Simulation summary

1. amorphous SiO<sub>2</sub> with 4.1×10¹⁴ OH/cm², reaction O-H* + InCp → O-In* + CpH (InCp = (cyclopentadienyl)indium), 1.45 nm² cell: rev-vdW-DF2//r2SCAN+rVV10 (remark: r2SCAN+rVV10 missed its lab check on barriers; one patch of a glass that a learned potential made; the adsorbed and transition states count from slightly different forms of the surface; the slab has a lower form) ΔE‡ (from the adsorbed state) 0.82 eV